Calculated properties

According to transition-state theory on r2SCAN+rVV10, a single Pt adatom at a close-packed step of Ir(100) (remark: this method missed its lab check on barriers) has a rate per path of descending the step by a hop (25 °C) of 1e-09 s⁻¹, a rate per path of descending the step by a hop (100 °C) of 2e-05 s⁻¹, a rate per path of descending the step by a hop (250 °C) of 1.6 s⁻¹ and a rate per path of descending the step by a hop (400 °C) of 800 s⁻¹.
According to transition-state theory on r2SCAN+rVV10 with PBEsol's prefactor, an isolated Pt adatom at the B-type step (triangular microfacet) on Ti(0001) (remark: this method missed its lab check on barriers) has a rate per path of descending the step by a hop (25 °C) of 1.1e-11 s⁻¹, a rate per path of descending the step by a hop (100 °C) of 5.2e-07 s⁻¹, a rate per path of descending the step by a hop (250 °C) of 0.11 s⁻¹ and a rate per path of descending the step by a hop (400 °C) of 99 s⁻¹.
According to transition-state theory on PBEsol with r2SCAN+rVV10's prefactor, Al/Al(111), single adatom at a B-type step with alternating Al and Zn edge atoms (remark: the same calculation in r2SCAN+rVV10 missed its lab check on barriers; the adatom is metastable, as it's lower once it enters or rearranges the surface; the added element's arrangement is assumed) has a rate per path of descending the step by a hop (25 °C) of 6.9e+09 s⁻¹, a rate per path of descending the step by a hop (100 °C) of 2.3e+10 s⁻¹ and a rate per path of descending the step by a hop (250 °C) of 9e+10 s⁻¹.
At the transition-state theory on RPBE with r2SCAN+rVV10's prefactor level, an isolated Mg adatom at the B-type step (triangular microfacet) on Zn(0001) (remark: the same calculation in r2SCAN+rVV10 missed its lab check on barriers; only a scale, as the barrier is under 3 kT) shows a rate per path of descending the step by a hop (25 °C) of 3.2e+11 s⁻¹, a rate per path of descending the step by a hop (100 °C) of 4.6e+11 s⁻¹, a rate per path of descending the step by a hop (250 °C) of 7.1e+11 s⁻¹ and a rate per path of descending the step by a hop (400 °C) of 9e+11 s⁻¹.
At the transition-state theory on PBEsol level, one Au adatom at the A step of Ru(0001), the step with a square microfacet (remark: the same calculation in r2SCAN+rVV10 missed its lab check on barriers) shows a rate per path of descending the step by a hop (25 °C) of 6.7e+06 s⁻¹, a rate per path of descending the step by a hop (100 °C) of 7.7e+07 s⁻¹, a rate per path of descending the step by a hop (250 °C) of 1.2e+09 s⁻¹ and a rate per path of descending the step by a hop (400 °C) of 5.7e+09 s⁻¹.
At the transition-state theory on PBEsol level, a single Sn adatom at a B step (with a triangular microfacet) of Rh(111) (remark: the same calculation in r2SCAN+rVV10 missed its lab check on barriers) shows a rate per path of descending the step by a hop (25 °C) of 430 s⁻¹, a rate per path of descending the step by a hop (100 °C) of 34000 s⁻¹, a rate per path of descending the step by a hop (250 °C) of 5.1e+06 s⁻¹ and a rate per path of descending the step by a hop (400 °C) of 8.1e+07 s⁻¹.
At the transition-state theory on RPBE with PBEsol's prefactor level, one Mo adatom at the A step of Zr(0001), the step with a square microfacet (remark: the same calculation in r2SCAN+rVV10 missed its lab check on barriers; the program warned about an electronic state; the slab's magnetism may be an artefact; the prefactor is assumed, and may be tenfold off) shows a rate per path of descending the step by a hop (25 °C) of 1.6e+11 s⁻¹.
At the transition-state theory on r2SCAN+rVV10 level, a single Ir adatom at a close-packed step of W(110) (remark: this method missed its lab check on barriers; the slab's magnetism may be an artefact) shows a rate per path of descending the step by a hop (25 °C) of 2.2e-10 s⁻¹ and a rate per path of descending the step by a hop (100 °C) of 5e-06 s⁻¹.
According to transition-state theory on RPBE, one Sn adatom at the A step of Ni(111), the step with a square microfacet (remark: the same calculation in r2SCAN+rVV10 missed its lab check on barriers) has a rate per path of descending the step by a hop (25 °C) of 130000 s⁻¹, a rate per path of descending the step by a hop (100 °C) of 3.3e+06 s⁻¹, a rate per path of descending the step by a hop (250 °C) of 1.2e+08 s⁻¹ and a rate per path of descending the step by a hop (400 °C) of 9.4e+08 s⁻¹.
According to transition-state theory on PBEsol, an isolated Hf adatom at the B-type step (triangular microfacet) on Pd(111) (remark: the same calculation in r2SCAN+rVV10 missed its lab check on barriers; the adatom is metastable, as it's lower once it enters or rearranges the surface; the program warned about an electronic state) has a rate per path of descending the step by a hop (25 °C) of 1.7e-10 s⁻¹, a rate per path of descending the step by a hop (100 °C) of 4.1e-06 s⁻¹, a rate per path of descending the step by a hop (250 °C) of 0.41 s⁻¹ and a rate per path of descending the step by a hop (400 °C) of 240 s⁻¹.
According to transition-state theory on r2SCAN+rVV10, one Sn adatom at the A step of Cu(111), the step with a square microfacet (remark: this method missed its lab check on barriers) has a rate per path of descending the step by a hop (25 °C) of 1700 s⁻¹, a rate per path of descending the step by a hop (100 °C) of 100000 s⁻¹, a rate per path of descending the step by a hop (250 °C) of 1.1e+07 s⁻¹ and a rate per path of descending the step by a hop (400 °C) of 1.4e+08 s⁻¹.
According to transition-state theory on RPBE with r2SCAN+rVV10's prefactor, one Rh adatom at the A step of Au(111), the step with a square microfacet (remark: the same calculation in r2SCAN+rVV10 missed its lab check on barriers; the adatom is metastable, as it's lower once it enters or rearranges the surface) has a rate per path of descending the step by a hop (25 °C) of 790 s⁻¹, a rate per path of descending the step by a hop (100 °C) of 61000 s⁻¹, a rate per path of descending the step by a hop (250 °C) of 8.7e+06 s⁻¹ and a rate per path of descending the step by a hop (400 °C) of 1.4e+08 s⁻¹.